Computed values

- the reaction CCHC* → CCC* + H* on Al-terminated Al3Ta(110): optB88-vdW//rev-vdW-DF2 (remark: the same calculation in rev-vdW-DF2 missed its lab check) E$_{TS}$ − E$_{IS}$, with the adsorbed reactant as initial state 1.36 eV
- scission of surface-bound Al(CH$_{2}$CHCH$_{2}$)(C$_{2}$H$_{5}$) into surface-bound Al(CH$_{2}$CHCH$_{2}$) and C$_{2}$H$_{5}$ on the Al/Ir termination of IrAl(110): r2SCAN+rVV10//rev-vdW-DF2 (remark: the same calculation in rev-vdW-DF2 missed its lab check) E$_{TS}$ − E$_{IS}$, with the adsorbed reactant as initial state 1.01 eV
- surface reaction BN(ads) → B(ads) + N(ads) on Rh(211): rev-vdW-DF2 (remark: this method missed its lab check) E$_{TS}$ − E$_{IS}$, with the adsorbed reactant as initial state 1.20 eV
- CH$_{3}$NH(a) → CH$_{2}$NH(a) + H(a) on the Mo(111) facet: rev-vdW-DF2 (remark: this method missed its lab check) E$_{TS}$ − E$_{IS}$, with the adsorbed reactant as initial state 0.67 eV
- surface reaction SiH$_{2}$OC(CH$_{3}$)(CHC(CH$_{3}$)(O))(ads) → SiHOC(CH$_{3}$)(CHC(CH$_{3}$)(O))(ads) + H(ads) on MnP-type RhSi(011) with Si termination (lattice parameters b < a < c): optB88-vdW//rev-vdW-DF2 (remark: the same calculation in rev-vdW-DF2 missed its lab check) E$_{TS}$ − E$_{IS}$, with the adsorbed reactant as initial state 0.26 eV
- the reaction SiH2N(C(CH3)(NCH3))(CH3)* → Me-amd* + SiH2* on Ru(0001), Me-amd: N,N'-dimethylacetamidinate: rev-vdW-DF2 (remark: this method missed its lab check) E$_{TS}$ − E$_{IS}$, with the adsorbed reactant as initial state 0.38 eV
- the reaction SiH2Cl2* → SiH2Cl* + Cl* on W(110): r2SCAN+rVV10//rev-vdW-DF2 (remark: the same calculation in rev-vdW-DF2 missed its lab check; it probably has a faster way to split) E$_{TS}$ − E$_{IS}$, with the adsorbed reactant as initial state 0.04 eV, apparent activation energy relative to the gas-phase reactant -3.12 eV
- dissociation of adsorbed CH$_{3}$CHCH into adsorbed CH$_{2}$CHCH and H on the N/Ti-terminated TiN(100) surface: optB88-vdW//rev-vdW-DF2 (remark: the same calculation in rev-vdW-DF2 missed its lab check) E$_{TS}$ − E$_{IS}$, with the adsorbed reactant as initial state 1.40 eV
- CH$_{3}$NH(ads) → CH$_{3}$(ads) + NH(ads) on Al-terminated theta-CuAl$_{2}$(001): rev-vdW-DF2 (remark: this method missed its lab check) E$_{TS}$ − E$_{IS}$, with the adsorbed reactant as initial state 1.81 eV
- elementary step SiH$_{3}$OCH(CH$_{2}$N(CH$_{3}$)$_{2}$)(CH$_{3}$)* → dmap* + SiH$_{3}$* on NiSi(111) with Ni/Si termination, dmap: 1-dimethylamino-2-propoxide: optB88-vdW//rev-vdW-DF2 (remark: the same calculation in rev-vdW-DF2 missed its lab check; the path may rise further; it probably has a faster way to split; only an estimate, as no saddle converged) E$_{TS}$ − E$_{IS}$, with the adsorbed reactant as initial state 0.59 eV, apparent activation energy relative to the gas-phase reactant -0.64 eV
- reaction dmap* → CH3N(CH3)CH2C(CH3)O* + H* on Ni-terminated δ-Ni2Si(100) (axes b < a < c), dmap: 1-dimethylamino-2-propoxide: rev-vdW-DF2 (remark: this method missed its lab check) E$_{TS}$ − E$_{IS}$, with the adsorbed reactant as initial state 1.10 eV
- Mo(NH$_{2}$)I$_{2}$* rearrangement to Mo(HI)(NH)I* over Mo/N-terminated β-Mo$_{2}$N(001): r2SCAN+rVV10//rev-vdW-DF2 (remark: the same calculation in rev-vdW-DF2 missed its lab check; the program warned about an electronic state; the barrier may be far too high, as the path may not begin at the reactant's lowest pose; only an estimate, as no saddle converged) E$_{TS}$ − E$_{IS}$, with the adsorbed reactant as initial state 3.00 eV